Calculated properties

r2SCAN+rVV10 run on Sr3(AsO4)2 (space group R-3m), (0001) surface, atoms: as cut finished: semilocal ionisation energy = 3.94 eV, semilocal electron affinity = -1.12 eV
r2SCAN meta-GGA run on SrTa2O6 (space group Pbcn), (010) surface, against: SiC (remark: about 0.6 eV less on a face of like energy) finished: semilocal ionisation energy = 7.81 eV, semilocal electron affinity = 2.87 eV
r2SCAN+rVV10 run on BaZn3O4 (space group P3121), (0001) surface finished: semilocal ionisation energy = 4.04 eV, semilocal electron affinity = 2.15 eV
r2SCAN+rVV10 run on TlCd2InO2(OH)4F2 (space group P1), (021) surface finished: semilocal ionisation energy = 6.84 eV, semilocal electron affinity = 5.11 eV
r2SCAN meta-GGA run on monoclinic Na3YIn2S6 (space group C2/m, no. 12), (131) slab, against: water finished: semilocal ionisation energy = 5.71 eV, semilocal electron affinity = 3.17 eV
r2SCAN+rVV10 run on orthorhombic ScClF2 (space group Pmmn, no. 59), (001) slab finished: semilocal ionisation energy = 8.74 eV, semilocal electron affinity = 4.06 eV
r2SCAN+rVV10 run on HgSCl (space group P-3m1), (0001) surface (remark: about 1.8 eV less on a face of like energy; the crystal distorts in a learned potential) finished: semilocal ionisation energy = 7.80 eV, semilocal electron affinity = 7.00 eV
r2SCAN+rVV10 run on rhombohedral TlYS2 (space group R-3m, no. 166), (0001) slab finished: semilocal ionisation energy = 4.05 eV, semilocal electron affinity = 2.32 eV